DFT results

compound & case & method & remark & adsorption energy (negative if bound) [eV] \\
\hline
In(acac)3 adsorbed on α-cristobalite SiO2(101) with 4.9 single silanols per nm² & molecular adsorption, coverage 0.61 nm⁻² & RPBE-D3//r²SCAN+rVV10 & the same calculation in r2SCAN+rVV10 missed its lab check & -1.33 \\